Calculated properties

## ordered Cs0.25Rb0.5K0.25F (Imm2)
SG4 results
calculated electronic band gap: 5.09 eV

## Al1 N3 Sc2 (P2/m)
PET-OMAD-S (machine-learned potential) results
bulk modulus B0: 213 GPa